DFT results

* Ta₂Re₂Se₅Te₃ (P3m1): rev-vdW-DF2 cell volume per atom 23.0 Å^3/atom
* Ta₂Co (I4/mcm), (110) in-plane biaxial strain of +2%, no out-of-plane cell relaxation: DFT-PBEsol theoretical bandgap 0.00 eV [lab value: unstrained Ta2Co (C16, I4/mcm): band gap 0 eV (a metal, no gap)]
* Zn₃STe₂ (P3m1), -0.5% strain applied along the [11̄00] axis: AK13 me* 0.28 mₑ
* Au₂CdSiSe₄ (Pmn2₁): vdW-DF (remark: doubtful) hole effective mass (harmonic mean over directions) 0.680 mₑ
* KRbSe₂O₈F₂ (P1), (010) in-plane biaxial strain of -3%, no out-of-plane cell relaxation: DFT (r2SCAN) strain-induced change in total energy 6.512 meV per atom, average in-plane normal stress (+ tensile, − compressive) -1.716 GPa
* NOClF₄ (I4cm), under an applied pressure of 1 GPa: r²SCAN+D3(BJ) cell volume per atom 13.1 Å^3/atom
* Ga₂BPAs₂ (Imm2), (001) in-plane biaxial strain of +3%, no out-of-plane cell relaxation: WC theoretical bandgap 0.28 eV
* Li₂Pt₂Ga (Immm): DFT-PBEsol cell volume per atom 15.4 Å^3/atom
* silica (P2₁/c), (001) in-plane biaxial strain of -3%, no out-of-plane cell relaxation: PBEsol0 theoretical bandgap 8.34 eV [lab value: unstrained SiO2 (amorphous, fused silica): band gap 9.0 eV (298 K)]
* Pd2Si5GeP4 (P1), -1.5% uniaxial strain along [010]: PBEsol0 theoretical bandgap 1.02 eV
* Zn₂SbTi₃O₈ (R3̄m): DFT (r2SCAN) near-Fermi-level density of states (DOS, window half-width ≈ 0.4 eV) 0.359 states/eV per atom, VRH shear modulus G 63.72 GPa, Young's modulus (Voigt–Reuss–Hill average) 168.4 GPa, elastic stiffness coefficient c11 223.0 GPa, elastic stiffness coefficient c12 114.5 GPa, elastic stiffness coefficient c13 108.1 GPa
* rock-salt niobium monocarbide (Fm3̄m): DFT (r2SCAN) incompressibility 313 GPa [lab value: bulk modulus 320 GPa (298 K, isothermal)]
* changchengite (IrBiS), -2.4% strain applied along the [001] axis: hybrid DFT (HSE06) theoretical direct gap Eg,dir 1.758 eV, strain-induced change in total energy 9.512 meV per atom, applied uniaxial stress (σ > 0 for tension) -6.615 GPa
* Cu₃Al (P6₃/mmc): r²SCAN-L theoretical bandgap 0.00 eV
* α2-trititanium aluminide, biaxially strained by -1% in the (112̄0) plane: DFT (LDA) theoretical bandgap 0.00 eV [lab value: unstrained Ti3Al (P63/mmc): band gap 0 eV (metallic, no gap)]
* GeBi4S7 (Cm): r²SCAN+rVV10 theoretical bandgap 1.00 eV